{"formula": "Sc2NiPdSb2", "sg": "Pm", "xc": "r2SCAN shifted to the HSE06 gap", "n∞": 4.06, "optical permittivity ε_opt": 16.5, "real refractive index (589 nm)": 4.58, "optical anisotropy Δn in the long-wavelength limit": 0.017, "double refraction for 589 nm light": 0.061, "optical absorption edge at 1 μm⁻¹ (direct transitions only) [eV]": 1.24}
{"formula": "Ho2Ti2O5S2", "sg": "I4/mmm", "xc": "r2SCAN shifted to the HSE06 gap", "n∞": 2.38, "optical permittivity ε_opt": 5.69, "real refractive index (589 nm)": 2.51, "optical anisotropy Δn in the long-wavelength limit": 0.050, "double refraction for 589 nm light": 0.072, "optical absorption edge at 1 μm⁻¹ (direct transitions only) [eV]": 2.75}
{"formula": "LiBaScCl6", "sg": "P-31c", "xc": "r2SCAN+rVV10 shifted to the HSE06 gap", "n∞": 1.72, "optical permittivity ε_opt": 2.97, "real refractive index (589 nm)": 1.75, "optical anisotropy Δn in the long-wavelength limit": 0.004, "double refraction for 589 nm light": 0.004, "Abbe value": 37}
{"formula": "Rb2YScTe4", "sg": "P2/m", "xc": "r2SCAN shifted to the HSE06 gap with spin–orbit coupling", "n∞": 2.54, "optical permittivity ε_opt": 6.47, "real refractive index (589 nm)": 3.05, "optical anisotropy Δn in the long-wavelength limit": 0.196, "double refraction for 589 nm light": 0.558, "optical absorption edge at 1 μm⁻¹ (direct transitions only) [eV]": 2.09}
{"formula": "Fr2KGdBr6", "sg": "Fm-3m", "xc": "r2SCAN+rVV10 shifted to the HSE06 gap", "n∞": 1.68, "optical permittivity ε_opt": 2.83, "real refractive index (589 nm)": 1.71, "Abbe value": 41, "optical absorption edge at 1 μm⁻¹ (direct transitions only) [eV]": 5.43, "calculated absorption onset energy minus bandgap [eV]": 0.07}
{"formula": "KSnVSe4", "sg": "Pm", "xc": "r2SCAN+rVV10 shifted to the HSE06 gap", "n∞": 2.75, "optical permittivity ε_opt": 7.57, "real refractive index (589 nm)": 3.31, "optical anisotropy Δn in the long-wavelength limit": 0.690, "double refraction for 589 nm light": 1.224, "optical absorption edge at 1 μm⁻¹ (direct transitions only) [eV]": 1.37}
{"formula": "B3N3Cl6", "sg": "R3", "xc": "r2SCAN+rVV10 shifted to the HSE06 gap", "n∞": 1.74, "optical permittivity ε_opt": 3.03, "real refractive index (589 nm)": 1.77, "optical anisotropy Δn in the long-wavelength limit": 0.254, "double refraction for 589 nm light": 0.271, "Abbe value": 44}
{"formula": "C15H14FNO2", "sg": "C2", "xc": "r2SCAN+rVV10 shifted to the HSE06 gap", "n∞": 1.78, "optical permittivity ε_opt": 3.17, "real refractive index (589 nm)": 1.84, "optical anisotropy Δn in the long-wavelength limit": 0.213, "double refraction for 589 nm light": 0.244, "Abbe value": 18}